Computed values

Within PBE, MoP (P6̄m2, No. 187) (at a pressure of 16 GPa) is found to have a product of resistivity and electron mean free path in the ab plane of 12.20 10⁻¹⁶ Ω m² and a ρλ figure of merit for c-axis transport of 8.759 10⁻¹⁶ Ω m².
Y₂C (R3̄m, No. 166) (-1% isotropic strain within the (0001) plane) was studied in PBEsol, where its product of resistivity and electron mean free path in the ab plane equals 14.11 10⁻¹⁶ Ω m², its ρλ figure of merit for c-axis transport equals 32.96 10⁻¹⁶ Ω m², its strain energy equals 2.583 meV per atom and its half-trace of the in-plane stress tensor (compression negative) equals -1.943 GPa.
PdTe2 (P-3m1) (-1.2% biaxial strain in the (0001) plane) was studied in PBEsol, where its product of resistivity and electron mean free path in the ab plane equals 12.57 10⁻¹⁶ Ω m², its ρλ figure of merit for c-axis transport equals 13.04 10⁻¹⁶ Ω m², its strain energy equals 2.627 meV per atom and its half-trace of the in-plane stress tensor (compression negative) equals -1.486 GPa.
Within r2SCAN, fluorite-type NbH₂ (Fm3̄m, No. 225) (uniaxially strained by -1.2% along [001]) is found to have a product of resistivity and electron mean free path in the ab plane of 7.862 10⁻¹⁶ Ω m², a ρλ figure of merit for c-axis transport of 8.582 10⁻¹⁶ Ω m², a strain energy of 0.693 meV per atom and a longitudinal stress in uniaxial tension (+) or compression (−) of -2.367 GPa.
NbAlC (R3m, No. 160) was studied in r2SCAN, where its product of resistivity and electron mean free path in the ab plane equals 18.45 10⁻¹⁶ Ω m² and its ρλ figure of merit for c-axis transport equals 28.24 10⁻¹⁶ Ω m².
InAgAu₂ (P3m1, No. 156) was studied in PBEsol, where its product of resistivity and electron mean free path in the ab plane equals 12.77 10⁻¹⁶ Ω m², its ρλ figure of merit for c-axis transport equals 13.27 10⁻¹⁶ Ω m², its Poisson's ratio (Voigt–Reuss–Hill average) equals 0.418, its isotropic aggregate VP equals 3.153 km s⁻¹, its speed of sound (shear waves, polycrystal) equals 1.180 km s⁻¹ and its θD^el equals 151.6 K.
Within r2SCAN, CuMo (P4/mmm, No. 123) is found to have a product of resistivity and electron mean free path in the ab plane of 4.947 10⁻¹⁶ Ω m² and a ρλ figure of merit for c-axis transport of 12.30 10⁻¹⁶ Ω m².
Within r2SCAN, Pt2Si (I4/mmm) (+1.5% biaxial strain in the (001) plane) is found to have a product of resistivity and electron mean free path in the ab plane of 16.59 10⁻¹⁶ Ω m², a ρλ figure of merit for c-axis transport of 6.558 10⁻¹⁶ Ω m², a strain energy of 7.590 meV per atom and a half-trace of the in-plane stress tensor (compression negative) of 4.942 GPa.
Within r2SCAN, YTe (P6̄m2, No. 187) is found to have a product of resistivity and electron mean free path in the ab plane of 12.04 10⁻¹⁶ Ω m² and a ρλ figure of merit for c-axis transport of 15.53 10⁻¹⁶ Ω m².
Within PBEsol, AgCd (Pm-3m) (-2.4% uniaxial strain along [111]) is found to have a product of resistivity and electron mean free path in the ab plane of 8.908 10⁻¹⁶ Ω m², a ρλ figure of merit for c-axis transport of 8.697 10⁻¹⁶ Ω m² and a longitudinal stress in uniaxial tension (+) or compression (−) of -3.952 GPa.
NbW₂CN₂ (P3m1, No. 156) was studied in PBEsol, where its product of resistivity and electron mean free path in the ab plane equals 12.01 10⁻¹⁶ Ω m², its ρλ figure of merit for c-axis transport equals 15.67 10⁻¹⁶ Ω m², its Poisson's ratio (Voigt–Reuss–Hill average) equals 0.253, its isotropic aggregate VP equals 7.083 km s⁻¹, its speed of sound (shear waves, polycrystal) equals 4.072 km s⁻¹ and its θD^el equals 617.5 K.
Within PBEsol, B2 ZnAu (+1% uniaxial deformation along [111], cell otherwise fixed) is found to have a product of resistivity and electron mean free path in the ab plane of 8.185 10⁻¹⁶ Ω m², a ρλ figure of merit for c-axis transport of 8.069 10⁻¹⁶ Ω m², a strain energy of 1.091 meV per atom and a longitudinal stress in uniaxial tension (+) or compression (−) of 2.186 GPa.
Within PBEsol, AgAl (P3m1, No. 156) is found to have a product of resistivity and electron mean free path in the ab plane of 10.80 10⁻¹⁶ Ω m² and a ρλ figure of merit for c-axis transport of 12.71 10⁻¹⁶ Ω m².
WAlN2 (P3m1) was studied in r2SCAN, where its product of resistivity and electron mean free path in the ab plane equals 16.09 10⁻¹⁶ Ω m² and its ρλ figure of merit for c-axis transport equals 7.791 10⁻¹⁶ Ω m².
SnPdAuIn (P3m1, No. 156) was studied in PBEsol, where its product of resistivity and electron mean free path in the ab plane equals 8.238 10⁻¹⁶ Ω m² and its ρλ figure of merit for c-axis transport equals 13.36 10⁻¹⁶ Ω m².
Within r2SCAN, hcp Ag (at a pressure of 4.5 GPa) is found to have a product of resistivity and electron mean free path in the ab plane of 7.992 10⁻¹⁶ Ω m² and a ρλ figure of merit for c-axis transport of 8.709 10⁻¹⁶ Ω m².
Within PBE, fcc Ca (Fm3̄m, No. 225) (-1% isotropic strain within the (111) plane) is found to have a product of resistivity and electron mean free path in the ab plane of 11.26 10⁻¹⁶ Ω m², a ρλ figure of merit for c-axis transport of 11.69 10⁻¹⁶ Ω m², a strain energy of 1.255 meV per atom and a half-trace of the in-plane stress tensor (compression negative) of -0.535 GPa.
tetragonal LaC2 (I4/mmm) (+1.2% biaxial strain in the (001) plane) was studied in r2SCAN, where its product of resistivity and electron mean free path in the ab plane equals 15.57 10⁻¹⁶ Ω m², its ρλ figure of merit for c-axis transport equals 9.544 10⁻¹⁶ Ω m², its strain energy equals 3.156 meV per atom and its half-trace of the in-plane stress tensor (compression negative) equals 2.414 GPa.
Within r2SCAN, AgTi (P3̄m1, No. 164) is found to have a product of resistivity and electron mean free path in the ab plane of 20.69 10⁻¹⁶ Ω m² and a ρλ figure of merit for c-axis transport of 16.01 10⁻¹⁶ Ω m².
Within PBEsol, Pd (Fm-3m) (+2.25% biaxial strain in the (001) plane, other dimensions held) is found to have a product of resistivity and electron mean free path in the ab plane of 4.144 10⁻¹⁶ Ω m², a ρλ figure of merit for c-axis transport of 4.197 10⁻¹⁶ Ω m², a strain energy of 18.51 meV per atom and a half-trace of the in-plane stress tensor (compression negative) of 8.302 GPa.
Within revPBE, hcp Ti is found to have a product of resistivity and electron mean free path in the ab plane of 12.41 10⁻¹⁶ Ω m² and a ρλ figure of merit for c-axis transport of 9.843 10⁻¹⁶ Ω m².
VWC (I-4m2) was studied in PBEsol, where its product of resistivity and electron mean free path in the ab plane equals 8.482 10⁻¹⁶ Ω m², its ρλ figure of merit for c-axis transport equals 29.33 10⁻¹⁶ Ω m², its Poisson's ratio (Voigt–Reuss–Hill average) equals 0.263, its isotropic aggregate VP equals 6.094 km s⁻¹, its speed of sound (shear waves, polycrystal) equals 3.458 km s⁻¹ and its θD^el equals 505.3 K.
Within PBEsol, MoWGe₂Si₂ (P4mm, No. 99) is found to have a product of resistivity and electron mean free path in the ab plane of 55.70 10⁻¹⁶ Ω m², a ρλ figure of merit for c-axis transport of 37.55 10⁻¹⁶ Ω m², a Poisson's ratio (Voigt–Reuss–Hill average) of 0.176, an isotropic aggregate VP of 6.747 km s⁻¹, a speed of sound (shear waves, polycrystal) of 4.231 km s⁻¹ and a θD^el of 574.5 K.
Within PBE+D4, hcp K (P63/mmc) (remark: doubtful: the cell may not be fully relaxed) is found to have a product of resistivity and electron mean free path in the ab plane of 22.03 10⁻¹⁶ Ω m², a ρλ figure of merit for c-axis transport of 22.10 10⁻¹⁶ Ω m² and an E − E_bcc of -6.60 meV per atom.
AuCuPd₂ (P3m1, No. 156) was studied in r2SCAN, where its product of resistivity and electron mean free path in the ab plane equals 7.484 10⁻¹⁶ Ω m² and its ρλ figure of merit for c-axis transport equals 15.73 10⁻¹⁶ Ω m².
Within PBEsol, YSi₂ (I4/mmm, No. 139) is found to have a product of resistivity and electron mean free path in the ab plane of 15.09 10⁻¹⁶ Ω m² and a ρλ figure of merit for c-axis transport of 12.15 10⁻¹⁶ Ω m².
Within PBEsol, Cu₃Ni (P6̄m2, No. 187) is found to have a product of resistivity and electron mean free path in the ab plane of 6.148 10⁻¹⁶ Ω m² and a ρλ figure of merit for c-axis transport of 11.23 10⁻¹⁶ Ω m².
HfZrC₂ (P4/mmm, No. 123) was studied in PBEsol, where its product of resistivity and electron mean free path in the ab plane equals 29.99 10⁻¹⁶ Ω m², its ρλ figure of merit for c-axis transport equals 29.16 10⁻¹⁶ Ω m², its Poisson's ratio (Voigt–Reuss–Hill average) equals 0.204, its isotropic aggregate VP equals 7.022 km s⁻¹, its speed of sound (shear waves, polycrystal) equals 4.284 km s⁻¹ and its θD^el equals 607.4 K.
Within PBE, fcc La (Fm3̄m, No. 225) (+2% biaxial strain in (001), no Poisson relaxation) is found to have a product of resistivity and electron mean free path in the ab plane of 8.380 10⁻¹⁶ Ω m², a ρλ figure of merit for c-axis transport of 8.409 10⁻¹⁶ Ω m² and a half-trace of the in-plane stress tensor (compression negative) of 1.000 GPa.
Within PBEsol, β-Sn (I4₁/amd, No. 141) (at a pressure of 2 GPa) is found to have a product of resistivity and electron mean free path in the ab plane of 7.691 10⁻¹⁶ Ω m² and a ρλ figure of merit for c-axis transport of 8.965 10⁻¹⁶ Ω m².
Within PBEsol, γ-TiAl (P4/mmm) (at 2 GPa) is found to have a product of resistivity and electron mean free path in the ab plane of 7.933 10⁻¹⁶ Ω m² and a ρλ figure of merit for c-axis transport of 10.07 10⁻¹⁶ Ω m².
Within PBE+SOC, bcc Rb (+0.8% isotropic strain within the (001) plane) is found to have a product of resistivity and electron mean free path in the ab plane of 22.37 10⁻¹⁶ Ω m², a ρλ figure of merit for c-axis transport of 22.52 10⁻¹⁶ Ω m², a strain energy of 0.138 meV per atom and a half-trace of the in-plane stress tensor (compression negative) of 0.055 GPa.